DFT results

InGaZnO₄ with an amorphous structure, 13 O atoms (those within 4 Å of the defect) at an O vacancy holding one H (charge -1; as H on metal; the missing O was bonded to 2 In and 1 Ga; nearest metals Ga at 2.1 Å, Ga at 2.3 Å, In at 2.6 Å, In at 2.8 Å and In at 3.5 Å)
functional: DFT-r2SCAN
remark: not checked against measurements; a learned potential made the glass; it may ionize in a larger cell; metals trap two of the electrons, and in HSE06 such forms are almost never as stable as charge +1; without the cell's charged background, about 0.2 eV higher per unit of positive charge
mean initial-state O 1s binding-energy shift (relative to the same atoms without the defect): 0.10 eV